Computed values

Crystal, Space group, System, Functional, Remark, Result
Co2Sb, No. 129, "O_i^{0}, 24-atom cell", AM05, -, density of states within about 0.4 eV of the Fermi level 1.320 states/eV per atom; spin polarisation near the Fermi level -33.93 %; net spin moment of the cell 9.557 μB; largest spin moment on one atom 0.854 μB
InCu3O2, No. 166, "Zn_Cu, 1 in 12", GGA-PBE, -, density of states within about 0.4 eV of the Fermi level 0.163 states/eV per atom
PdPtTe2, Pmmm, "Ag substituting for Pd, 25% Ag", GGA-PBE, -, density of states within about 0.4 eV of the Fermi level 0.265 states/eV per atom
PdSe2, No. 205, -, WC, -, density of states within about 0.4 eV of the Fermi level 0.555 states/eV per atom
TaNbMoP3, No. 156, under +1% of biaxial strain in the (0001) plane, GGA-PBEsol, -, density of states within about 0.4 eV of the Fermi level 0.356 states/eV per atom
AsP3, R-3m, -, rev-vdW-DF2, -, density of states within about 0.4 eV of the Fermi level 0.164 states/eV per atom; energy of mixing from As and P in the R-3m structure 25.07 meV/atom; Poisson's ratio (Hill average) 0.200
ZrTe2, No. 164, "Vac_Zr^{0}, 27-atom cell", PBE+D3(BJ), -, density of states within about 0.4 eV of the Fermi level 0.366 states/eV per atom
Si7C, No. 215, -, DFT-LDA, -, density of states within about 0.4 eV of the Fermi level 0.085 states/eV per atom
NbWS4, No. 187, "Cr_Nb, 1 in 4", DFT-LDA, -, density of states within about 0.4 eV of the Fermi level 0.325 states/eV per atom; spin polarisation near the Fermi level -7.14 %; net spin moment of the cell 0.465 μB; largest spin moment on one atom 0.386 μB
β-FeB, Pnma, "Co substituting for Fe, 25% Co", GGA-PBE, -, density of states within about 0.4 eV of the Fermi level 0.731 states/eV per atom; spin polarisation near the Fermi level -57.20 %; net spin moment of the cell 3.426 μB; largest spin moment on one atom 1.250 μB
Pt3TeSe5, No. 156, "Vac_Se^{0} (site 5 of 5), 36-atom cell", GGA-PBE, -, density of states within about 0.4 eV of the Fermi level 0.322 states/eV per atom
LaPd2Si2, I4/mmm, "Al substituting for Si, under +1.5% of biaxial strain in the (001) plane, 25% Al", WC, -, density of states within about 0.4 eV of the Fermi level 0.612 states/eV per atom
ZrTi2O, Cmmm, -, DFT-LDA, -, density of states within about 0.4 eV of the Fermi level 0.783 states/eV per atom
fluorite-type PtGa2, Fm-3m, "Al substituting for Ga, 1 in 16", GGA-PBEsol, doubtful, density of states within about 0.4 eV of the Fermi level 0.432 states/eV per atom
WVS2Te2, No. 156, "I_Te (next to 3 V), 1 in 8", WC, doubtful, density of states within about 0.4 eV of the Fermi level 0.339 states/eV per atom; spin polarisation near the Fermi level -22.86 %
ordered Sn0.125Ge0.75Si0.125, No. 156, "Sb_Sn, 1 in 4", GGA-PBEsol, doubtful, density of states within about 0.4 eV of the Fermi level 0.140 states/eV per atom
rock-salt HfN, No. 225, -, GGA-PBE, -, density of states within about 0.4 eV of the Fermi level 0.283 states/eV per atom
HfTaNbC3, No. 156, "Hf_Nb^{0}, 24-atom cell", r²SCAN, -, density of states within about 0.4 eV of the Fermi level 0.262 states/eV per atom
Pt3Se2Te4, No. 8, "Vac_Pt^{0} (next to 1 Se and 5 Te), 27-atom cell", GGA-PBE, "doubtful: the average over energy may be far from the value at the Fermi level itself, and can even change the other way", density of states within about 0.4 eV of the Fermi level 0.353 states/eV per atom
MoVSSe3, No. 156, "P_Se (site 1 of 3), under -1% of biaxial strain in the (0001) plane, 8.33% P", rev-vdW-DF2, -, density of states within about 0.4 eV of the Fermi level 0.498 states/eV per atom; spin polarisation near the Fermi level -16.84 %; net spin moment of the cell 2.972 μB; largest spin moment on one atom 0.710 μB
WMoCuAl5, No. 123, "Si_Al (next to 8 Al and 4 W), 1 in 20", GGA-PBEsol, -, density of states within about 0.4 eV of the Fermi level 0.224 states/eV per atom
TiCrC2, No. 166, -, GGA-PBE, -, density of states within about 0.4 eV of the Fermi level 0.578 states/eV per atom
GaAlNAs, No. 6, -, GGA-PBEsol, -, density of states within about 0.4 eV of the Fermi level 0.057 states/eV per atom; shear modulus (Hill average) 57.62 GPa; Young's modulus (Hill average) 147.5 GPa; Poisson's ratio (Hill average) 0.280; Vickers hardness (empirical estimate) 8.700 GPa
Ti4C3, R-3m, "Cd substituting for Ti (site 2 of 2), 1 in 16", optB88-vdW, -, density of states within about 0.4 eV of the Fermi level 0.576 states/eV per atom